Simulation summary

Crystal & System & Method & Remark & Maximum total EI cross section [Å²] & Incident electron energy at maximum ionization cross section [eV] \\
\hline
gaseous PtI & name: platinum monoiodide & binary-encounter-Bethe (BEB) theory on G0W0 levels//ωB97X-D3(BJ) & not checked against measurements & 13.3 & 60 \\